Computed values

O₉W₂Y₂ in #2
functional: DFT-r2SCAN
average Y Bader charge: 2.32 e
average W Bader charge: 3.07 e
average O Bader charge: -1.20 e

Ba₂CdP₂ in #36
functional: r2SCAN+rVV10 shifted to the HSE06 gap
computed blueshift of the absorption onset from the bandgap: 0.23 eV
photon energy hν at the 10 per micron onset of direct absorption: 2.35 eV
coefficient of direct absorption for 589 nm light: 5.8 per μm
ideal PCE at 0.5 μm absorber thickness (direct transitions only): 25.7 %

LaRu3Si7 in R-3c
functional: DFT-r2SCAN
average volume per atom: 16 Å³/atom

ordered Ca₃As₁.₅P₀.₅ in #14
functional: r2SCAN+rVV10 shifted to the HSE06 gap
long-wavelength refractive index: 2.74
ε_∞: 7.50
optical constant n at 589 nm: 3.44
long-wavelength birefringence: 0.048
refractive-index anisotropy at 589 nm: 0.125
photon energy hν at the 1 per micron onset of direct absorption: 1.93 eV